DFT results

As measured, MgCr2O4 (Fd-3m) has an ordered moment of 2.63 μB (for Cr, 4.2 K).
Task: estimate the r²SCAN result for spinel MgCr2O4 (remark: not the ground state).
Answer: Hill shear modulus 82.92 GPa, Young's modulus E in the Hill approximation 218.0 GPa, single-crystal elastic constant C11 270.9 GPa, single-crystal elastic constant C12 157.9 GPa, single-crystal elastic constant C44 107.3 GPa and maximum local spin moment 2.896 Bohr magnetons

Task: estimate the SevenNet-l3i5 (machine-learned potential) result for Zn3SnSi2O8 (No. 12).
Answer: Hill shear modulus 19.45 GPa, Young's modulus E in the Hill approximation 53.18 GPa, Hill-averaged Poisson ratio 0.367, polycrystalline longitudinal sound velocity 4.577 km s⁻¹, polycrystalline transverse sound velocity 2.096 km s⁻¹ and Debye temperature from elastic constants 296.3 K

Q: What does CHGNet 0.3.0 (machine-learned potential) give for CoIn2PbO6 (R3)?
A: The Hill shear modulus is 37.65 GPa, the Young's modulus E in the Hill approximation is 101.2 GPa, the single-crystal elastic constant C11 is 183.5 GPa, the single-crystal elastic constant C12 is 103.3 GPa, the single-crystal elastic constant C13 is 73.98 GPa and the single-crystal elastic constant C33 is 128.2 GPa.

Q: What does PET-OMat-S (machine-learned potential) give for Sc2Ni2Zn (No. 71)?
A: The Hill shear modulus is 35.69 GPa, the Young's modulus E in the Hill approximation is 96.04 GPa, the Hill-averaged Poisson ratio is 0.345, the polycrystalline longitudinal sound velocity is 5.168 km s⁻¹, the polycrystalline transverse sound velocity is 2.511 km s⁻¹ and the Debye temperature from elastic constants is 333.4 K.

Task: estimate the PET-MAD-S 1.6 (machine-learned potential) result for TlVF8 (No. 38).
Answer: Hill shear modulus 20.02 GPa, Young's modulus E in the Hill approximation 52.93 GPa, Hill-averaged Poisson ratio 0.322, polycrystalline longitudinal sound velocity 3.876 km s⁻¹, polycrystalline transverse sound velocity 1.988 km s⁻¹ and Debye temperature from elastic constants 279.4 K

Q: What does PBEsol give for In5AlAs4Sb2 (P3m1)?
A: The Hill shear modulus is 24.21 GPa, the Young's modulus E in the Hill approximation is 62.86 GPa, the single-crystal elastic constant C11 is 87.49 GPa, the single-crystal elastic constant C12 is 36.42 GPa, the single-crystal elastic constant C13 is 30.28 GPa and the single-crystal elastic constant C33 is 98.99 GPa.

Task: estimate the MACE-MPA-0 (machine-learned potential) result for ZnInGeAs3 (Cm).
Answer: Hill shear modulus 22.31 GPa, Young's modulus E in the Hill approximation 59.07 GPa, Hill-averaged Poisson ratio 0.324, polycrystalline longitudinal sound velocity 4.074 km s⁻¹, polycrystalline transverse sound velocity 2.079 km s⁻¹ and Debye temperature from elastic constants 235.3 K

Q: What does SevenNet-0 (machine-learned potential) give for Ca5CrNi2O8 (No. 123)?
A: The Hill shear modulus is 59.60 GPa, the Young's modulus E in the Hill approximation is 155.0 GPa, the single-crystal elastic constant C11 is 230.1 GPa, the single-crystal elastic constant C12 is 88.77 GPa, the single-crystal elastic constant C13 is 87.11 GPa and the single-crystal elastic constant C33 is 183.3 GPa.

Q: What does r²SCAN+D3(BJ) give for Zr2I5Cl (Amm2)?
A: The Hill shear modulus is 7.42 GPa, the Young's modulus E in the Hill approximation is 18.32 GPa and the Hill-averaged Poisson ratio is 0.235.

Q: What does SevenNet-l3i5 (machine-learned potential) give for Ca2Fe2Cu (Immm) (remark: not the ground state; doubtful: it relaxed to a cell whose proportions differ from the given one's by over 8%)?
A: The Hill shear modulus is 29.91 GPa, the Young's modulus E in the Hill approximation is 73.01 GPa, the Hill-averaged Poisson ratio is 0.221, the polycrystalline longitudinal sound velocity is 4.500 km s⁻¹, the polycrystalline transverse sound velocity is 2.694 km s⁻¹ and the Debye temperature from elastic constants is 323.8 K.

Task: estimate the PET-OMat-S (machine-learned potential) result for TiRh6Ga (P4/mmm).
Answer: Hill shear modulus 83.75 GPa, Young's modulus E in the Hill approximation 221.8 GPa, single-crystal elastic constant C11 352.6 GPa, single-crystal elastic constant C12 96.84 GPa, single-crystal elastic constant C13 180.0 GPa and single-crystal elastic constant C33 276.9 GPa

Q: What does PBEsol give for PbMg2Se2Te (No. 156)?
A: The Hill shear modulus is 30.08 GPa, the Young's modulus E in the Hill approximation is 76.47 GPa, the single-crystal elastic constant C11 is 89.44 GPa, the single-crystal elastic constant C12 is 35.45 GPa and the single-crystal elastic constant C13 is 39.26 GPa.